{"formula": "Fr3VBr6", "sg": "R-3c, #167", "xc": "r²SCAN+U+rVV10", "volume magnetization μ0M [T]": 0.055}
{"formula": "C11H11N3O6S", "sg": "Cc", "xc": "r²SCAN+rVV10 shifted to the HSE06 gap", "real part of the refractive index at 589 nm with the electric field 28° off the a axis": 1.75, "real part of the refractive index for E ∥ b at 589 nm": 1.79, "principal refractive index at 589 nm (axis inclined 32° to c)": 1.97}
{"formula": "Ra2P2S6", "sg": "P21/c", "xc": "DFT-HSE06", "theoretical band gap [eV]": 4.17}
{"formula": "K3GdSi2O7", "sg": "P63/mcm", "xc": "DFT-HSE06", "theoretical band gap [eV]": 5.23}
{"formula": "ScMg2Au4Al", "sg": "R-3m, #166", "xc": "DFT-r2SCAN", "shear modulus [GPa]": 37.1, "Young's modulus E [GPa]": 99.7, "Poisson's ratio σ": 0.35, "crystal density [g/cm^3]": 10.7, "modulus of hydrostatic compression [GPa]": 107, "universal elastic anisotropy index": 0.52}
{"formula": "LaRuPtGa2", "sg": "P4/nmm, #129", "xc": "DFT-r2SCAN", "Ru NQCC (absolute value) [MHz]": 179, "highest Ru NQR frequency [MHz]": 53.6}
{"formula": "Cu5AlP", "sg": "P4/mmm, #123", "xc": "DFT-r2SCAN", "bulk modulus B [GPa]": 139}
{"formula": "In3CrF6", "sg": "P4/mnc, #128", "xc": "r²SCAN+U", "occupation n_2p per F atom": 5.6, "occupied F 2p band centre relative to the VBM [eV]": -4.62}
{"formula": "Fr2NiP2", "sg": "Cmcm, #63", "xc": "r²SCAN+rVV10", "effective mass of holes in the c direction [mₑ]": 0.93, "hole effective mass along the a axis [mₑ]": 18}
{"formula": "TlHgUCl6", "sg": "P-31c", "xc": "r²SCAN+rVV10", "electron effective mass in the ab plane [mₑ]": 40, "me* along c [mₑ]": 34}
{"formula": "CaMg14Sn", "sg": "Amm2, #38", "xc": "DFT-r2SCAN", "intraband plasma frequency [eV]": 4.58, "Fermi velocity vF (rms) [×10⁵ m/s]": 6.69, "resistivity–mean free path product (ρλ) [×10⁻¹⁶ Ω m²]": 16.7, "ħω_p,min [eV]": 4.21, "max. plasma freq. [eV]": 4.87, "ρλ along the most favorable axis [×10⁻¹⁶ Ω m²]": 15.1}
{"formula": "BaHgSe2", "sg": "Pmc21", "xc": "r²SCAN+rVV10", "hydrostatic pressure coefficient of the energy gap [meV/GPa]": -9.9, "theoretical volumetric deformation potential of the energy gap [eV]": 0.37, "theoretical direct band gap deformation potential ∂Eg,dir/∂ln V [eV]": 0.16, "modulus of hydrostatic compression [GPa]": 37.1}
{"formula": "ZrIr2In7", "sg": "I4/mmm, #139", "xc": "DFT-r2SCAN", "remark": "metallic, and in good metals electrons carry most of the heat", "K/G": 2.31, "vl [km/s]": 4.07, "transverse sound velocity [km/s]": 2.13, "mean sound speed [km/s]": 2.38, "Debye temp. [K]": 254, "minimum lattice thermal conductivity [W/m-K]": 0.60}
{"formula": "Y2Pt5Cu5", "sg": "Pmmm, #47", "xc": "DFT-r2SCAN", "⟨V_Bader⟩(Y) [Å3]": 14.8, "⟨V_Bader⟩(Pt) [Å3]": 19.9, "⟨V_Bader⟩(Cu) [Å3]": 13.2}
{"formula": "BiCdF6", "sg": "P-31c", "xc": "DFT-HSE06", "theoretical band gap [eV]": 0.93}
{"formula": "FrTlCuF6", "sg": "Imma", "xc": "DFT-r2SCAN", "ΔEf [eV atom⁻¹]": -2.20}
{"formula": "Co3Ge4", "sg": "Pnma, #62", "xc": "DFT-r2SCAN", "density of states at the Fermi energy [per eV per atom]": 0.18}
{"formula": "Sr3Y3ScTe8", "sg": "R-3m", "xc": "r²SCAN+rVV10", "reflectivity (450 nm) [%]": 29, "reflectivity (550 nm) [%]": 22, "reflectivity (633 nm) [%]": 18, "reflectivity (650 nm) [%]": 18}
{"formula": "Cs2Pa3NpO12", "sg": "R-3m", "case": "237Np Mössbauer spectrum", "xc": "DFT-r2SCAN", "δIS (Np, rel. to NpAl2) [mm/s]": -84, "neptunium nuclear quadrupole coupling e²Qq [mm/s]": 18.82, "electric field gradient (EFG) Vzz at neptunium nuclei [×10²¹ V/m²]": 9.62, "η of the EFG at Np": 0.00}
{"formula": "La2As4O9", "sg": "P-1, #2", "xc": "DFT-r2SCAN", "occupation n_4p per As atom": 1.8, "occupied As 4p band centre relative to the VBM [eV]": -3.67, "occupation n_2p per O atom": 4.9, "occupied O 2p band centre relative to the VBM [eV]": -2.88}
{"formula": "YIrB4", "sg": "Pbam, #55", "xc": "DFT-r2SCAN", "volume-normalized absorption cross section of a small nanosphere in water (400–700 nm) [μm²/μm³]": 11, "volume-normalized absorption cross section of a small nanosphere in water (700–1350 nm) [μm²/μm³]": 7.3}
{"formula": "Sr2CaUAs4", "sg": "P2/m", "xc": "r²SCAN+rVV10", "magnetic moment per atom [Bohr magnetons per atom]": 0.00}
{"formula": "Au4I3Cl", "sg": "Cmm2, #35", "xc": "r²SCAN+rVV10", "⟨V_Bader⟩(Au) [Å3]": 24.0, "⟨V_Bader⟩(I) [Å3]": 39.1, "⟨V_Bader⟩(Cl) [Å3]": 27.0}
{"formula": "C12H12Cl6Cu2Zr", "sg": "P21/m", "xc": "DFT-HSE06", "theoretical band gap [eV]": 3.11}
{"formula": "Na5CuO2Te", "sg": "P4/mmm, #123", "xc": "DFT-r2SCAN", "second-order elastic constant C11 [GPa]": 65.6, "second-order elastic constant C12 [GPa]": 12.6, "second-order elastic constant C13 [GPa]": 24.6, "second-order elastic constant C33 [GPa]": 70.6, "second-order elastic constant C44 [GPa]": 11.4, "second-order elastic constant C66 [GPa]": 19.5}
{"formula": "Li3FeP8O24", "sg": "C2, #5", "xc": "r²SCAN+U", "magnetic moment per atom [Bohr magnetons per atom]": 0.19}
{"formula": "Ta5Nb", "sg": "Cmmm, #65", "xc": "DFT-r2SCAN", "PDOS(EF) of tantalum 5d orbitals per eV per atom of Ta": 1.09, "PDOS(EF) of niobium 4d orbitals per eV per atom of Nb": 1.07}
{"formula": "Au2TeS", "sg": "Cm, #8", "xc": "r²SCAN+rVV10", "interband transition threshold [eV]": 0.97, "solar energy absorption of an opaque layer [%]": 56, "visible light transmittance of a 10 nm film [%]": 28, "spectral extent of optical hyperbolicity [eV]": 0.00, "mean imaginary dielectric constant ε₂ due to interband transitions at wavelengths of 800 to 2500 nm": 6.6}
{"formula": "CoPd2S4", "sg": "Imma, #74", "xc": "DFT-r2SCAN", "shear modulus [GPa]": 34.2, "Young's modulus E [GPa]": 93.8, "Poisson's ratio σ": 0.37, "crystal density [g/cm^3]": 5.67, "modulus of hydrostatic compression [GPa]": 120, "universal elastic anisotropy index": 0.11}
{"formula": "Rb2SiH4", "sg": "P21/m, #11", "xc": "DFT-r2SCAN", "hole effective mass at 6 degrees from the direction perpendicular to the bc plane [mₑ]": 1.0, "mh at 6° to [001] [mₑ]": 3.7, "effective mass of holes in the b direction [mₑ]": 5.9}
{"formula": "Y2NiGa3", "sg": "Cm, #8", "xc": "DFT-r2SCAN", "ΔEf [eV atom⁻¹]": -0.70}
{"formula": "LaFeHf2N4", "sg": "Cmcm", "xc": "DFT-HSE06", "theoretical direct gap Eg^dir [eV]": 0.44}